harmonic transition-state theory on optB88-vdW//rev-vdW-DF2 gives Mo–I bond scission in MoI* to give Mo* and I* on O-modified Mo(110) (8.0 O adatoms per nm²) (1.12 nm² cell) (remark: the same calculation in rev-vdW-DF2 missed its lab check on clean surfaces' barriers; the layer rearranges into a higher form than its reference, and a lower one may exist; the barrier may be too high, as the path starts above the reactants' lowest state) a log₁₀ of the forward rate constant kf (s⁻¹) at 200 °C of 2.1, a log₁₀ of the forward rate constant kf (s⁻¹) at 300 °C of 3.9, a log₁₀ of the forward rate constant kf (s⁻¹) at 400 °C of 5.2 and a log10(k_rev/s⁻¹) at 300 °C, per site at unit coverages of 7.2.

PBEsol (partly with r2SCAN force constants) + T-matrix and Boltzmann transport predicts that Li substituting for Si in 4H-SiC (4H polytype, quasi-cubic (k) Si site, charge -3, no free-carrier scattering, 1e20 defects/cm³, averaged over directions) (remark: the same calculation in r2SCAN missed its lab check on dopants that give free carriers; the defect's scattering is probably a little low) has a lattice thermal conductivity κL at 300 K for a boundary mean free path of 20 nm of 26.2 W/m·K, a lattice thermal conductivity κL at 300 K for a boundary mean free path of 100 nm of 61.8 W/m·K and a lattice thermal conductivity κL at 300 K for a boundary mean free path of 1000 nm of 135 W/m·K.

transition-state theory on HSE06-D3(BJ)//r2SCAN+rVV10 predicts that the reaction AsH3 → AsH2* + H* (opening one of the surface's Si-Ge bonds) on Si₀.₅Ge₀.₅(100)-(2×1):H (1 H per dimer atom) (1.22 nm² cell, gas at 10 Pa) (remark: r2SCAN+rVV10 missed its lab check on sticking probabilities; one random arrangement of the alloy) has a log10 of the net rate per site in s⁻¹ at 150 °C, for this reaction in the absence of competing ones of -16.2, a log10 of the net rate per site in s⁻¹ at 250 °C, for this reaction in the absence of competing ones of -12.9, a log10 of the net rate per site in s⁻¹ at 350 °C, for this reaction in the absence of competing ones of -10.6 and a log10 of the net rate per site in s⁻¹ at 450 °C, for this reaction in the absence of competing ones of -9.0.

r2SCAN+rVV10 predicts that the band of the antisymmetric N-H stretch of hydrogen-bonded NH2 bonded to Si (one mode per cell) at the reacting site before the step N-MoCl4* + NH3 → N-MoCl3(NH2)* + HCl (earlier: MoCl5 binds at N-H and loses Cl as HCl; one surface proton had also moved) on β-phase Si₃N₄ (0001) surface with areal densities of 6.0 NH₂/nm² and 6.0 NH/nm² (1.5 nm² cell) has an average interatomic distance in the bonds that stretch of 1.013 Å, a Cartesian IFC between the bonded atoms in the bond direction of 41.0 eV/Å² and a hydrogen-bond length from H to Cl or N of 2.27 Å.

scalar-relativistic CCSD(T) predicts that an isolated pair of neutral Xe and Ba atoms (lowest electronic state found, relative to the separate atoms) (remark: not checked against measurements) has an interaction energy at a separation of 4 Å of 0.095 eV and an interaction energy at a separation of 4.4 Å of 0.037 eV.

r2SCAN+rVV10 predicts that tricarbonyl(trimethylenemethane)ruthenium adsorbed on fluorine-functionalized amorphous SiO₂ at a coverage of 4.1 F/nm² (1.45 nm² cell) (remark: not checked against measurements; one patch of a glass that a learned potential made; the slab has a lower form) has a molecular ΔE_ads (negative for binding) of -0.70 eV.

harmonic transition-state theory on rev-vdW-DF2 predicts that the reaction SiBr2I* → SiBr2* + I* on Si-terminated C49-TiSi2(021) (axes a < c < b) (remark: this method missed its lab check on barriers; a lower path, on which other bonds change too, may exist; the barrier may be far too high, as the path may not begin at the reactant's lowest pose) has a log10(k_rev/s⁻¹) at 300 °C, per site at unit coverages of 3.5.

RPBE//rev-vdW-DF2 predicts that the reaction TiCpCl* → TiCl* + (Cp)* on N/Ti-terminated TiN(100) has a forward barrier Ea,fwd, referenced to the adsorbed reactant of 2.18 eV.

r²SCAN gives the 14 O atoms (those within 4 Å of the defect) at an O vacancy (charge +2; the missing O was bonded to 1 In and 2 Zn; nearest metals Zn at 1.9 Å, Zn at 2.3 Å, In at 2.4 Å, Zn at 3.3 Å and In at 3.3 Å) in InGaZnO₄ quenched into the amorphous state at 270 K ps⁻¹ (remark: not checked against measurements; a learned potential made the glass; without the cell's charged background, about 0.2 eV higher per unit of positive charge) a site-averaged initial-state O 1s CLBE shift relative to the same sites without the defect of 0.04 eV.

r²SCAN gives interstitially dissolved C at the (114)[11̄0] symmetric tilt boundary in C11b WSi₂ (most stable interstitial site, one solute atom per 0.82 nm²) (remark: not checked against measurements) a segregation energy, E_seg, with the solute at an interstitial site in bulk WSi₂ as reference (negative for attraction) of -3.03 eV.

DD-PBE0 on HSE06 geometries predicts that Al on Si's site next to interstitial C in diamond cubic Si [Fd-3m] (charge 0, spin 1/2, about C2v symmetry, nucleus: Si with 4 Si at 2.33 to 2.36 Å, 3.24 Å from the atom with the most spin, mean of 4 alike) has an atomic spin population (Voronoi partitioning) of 0.035 electrons.

LAK on r2SCAN geometries gives an In atom (bonded to 5 O; 3.90 Å from the defect) at an O vacancy holding two H (charge +2; as one H on metal and a hydroxyl; the missing O was bonded to 4 In; nearest metals In at 2.0 Å, In at 2.3 Å, In at 2.4 Å, In at 3.0 Å and In at 3.7 Å) in amorphous In₂O₃ (a-In₂O₃) (remark: such values missed their lab check, which had only other elements; a learned potential made the glass; the sign means little, as η is near 1) a C_Q (e²qQ/h) of ¹¹⁵In of -133 MHz.

HSE06 ΔSCF on r2SCAN geometries gives a B interstitial in monoclinic HfO₂ (charge +3, atom: B with 4 O at 1.43 to 1.52 Å and 3 Hf at 2.36 to 2.56 Å, part of the defect) (remark: such values missed their lab check, which had only other elements) a B 1s binding energy minus that of boron substituting for hafnium in charge state -1 of 1.33 eV.

B2GP-PLYP-D3(BJ)//ωB97X-D3(BJ) predicts that I atom elimination from SeI₂ upon gas-phase electron capture to leave the SeI⁻ anion (remark: not checked against measurements) has a thermodynamic energy threshold E_thr at 0 K of -0.89 eV.

r2SCAN+rVV10//rev-vdW-DF2 gives SiHF3 adsorbed on Rh(211) (remark: the same calculation in rev-vdW-DF2 missed its lab check; some starts fell apart, so it may be short-lived; the slab's lower magnetic state isn't used) an E_ads (negative if bound) of -0.37 eV and a formation energy relative to HF(g), SiH₄(g) and H₂(g) of -4.53 eV.

r2SCAN+rVV10//rev-vdW-DF2 predicts that CHC(CF₃)O adsorbed on the Ru (0001) facet (remark: the same calculation in rev-vdW-DF2 missed its lab check) has a formation energy (gas-phase reference states: CH₄, H₂O, HF, H₂) of 4.43 eV.